Computed values

(101) Ta5Rh4Pd surface [P4/mmm], 8.4 Å film | HSE03 | work function 4.04 eV
(001) CoPd2Ni5 surface [Immm], 15.0 Å film | PBEsol | work function 4.76 eV
(110) Mg4CuO5 surface [I4/mmm], 8.4 Å film | LDA (remark: doubtful) | work function 3.87 eV
(110) HfTiMoCo surface [F-43m], 8.8 Å film | HSEsol | work function 4.30 eV
(0001) Mn2Fe2Co surface [R-3m], 9.9 Å film | PBEsol | work function 5.32 eV
(001) Sr2Rh3Sb4 surface [Fmmm], 13.3 Å film | vdW-DF3-opt2 | work function 3.81 eV
Fe2CoGe [F-43m], (110) surface, 8.0 Å film | r²SCAN+rVV10 | work function 4.70 eV
(010) titanium monosilicide surface [Cmmm], 8.3 Å film | r²SCAN+rVV10 | work function 3.61 eV
Ta4Pt [I4/m], (100) surface, 10.6 Å film | r²SCAN+D3(BJ)+SOC | work function 3.86 eV
(100) LaSnSe surface [I4/mmm], 4.2 Å film | r²SCAN | work function 4.64 eV
Ti2Nb2CN3 [C2/m], (010) surface, 6.1 Å film | HSE06 | work function 3.40 eV
Bi3SeS3 [P21/m], (010) surface, 9.6 Å film | r²SCAN | work function 3.89 eV
(101) La4RhPd surface [P4/mcc], 9.5 Å film | HSEsol | work function 2.77 eV
(11-20) BaLa2Pt surface [R-3m], 6.3 Å film | optB88-vdW | work function 1.74 eV
(100) HfCuSi2 surface [P4/nmm], 9.1 Å film | HSE06 | work function 4.50 eV
(110) GdAu2In surface [Fm-3m], 9.8 Å film | r²SCAN | work function 3.72 eV
MgYSn2 [I4/mmm], (100) surface, 6.8 Å film | SCAN+rVV10 | work function 3.64 eV
(100) Sn5As4P surface [I4/mmm], 8.0 Å film | r²SCAN+SOC | work function 4.95 eV
(100) HfPdCuSi2 surface [I-4m2], 5.6 Å film | HSE12s | work function 4.59 eV
TiIrGe [P-6m2], (11-20) surface, 6.4 Å film | PBEsol | work function 4.52 eV
(110) Rh8Ni surface [I4/mmm], 22.5 Å film | r²SCAN | work function 5.12 eV
(010) V5Ge surface [Cmmm], 18.4 Å film | r²SCAN | work function 4.97 eV
(10-10) V6Au surface [R-3], 16.1 Å film | r²SCAN | work function 4.30 eV
(010) V5Ru6Si surface [Cmmm], 6.3 Å film | PBEsol | work function 4.94 eV